Crystal	Space group	Method	Absorption of a small sphere in water (400 to 700 nm) [μm²/μm³]	Absorption of a small sphere in water (700 to 1350 nm) [μm²/μm³]
CaZn$_{2}$Ga$_{3}$	P6/mmm, no. 191	r2SCAN meta-GGA	9.9	3.6